DFT results

RuTiHf2N4 in P2/m; MACE-MPA-0 (machine-learned potential) (remark: without LO-TO splitting); ω_max(Γ) 422 cm-1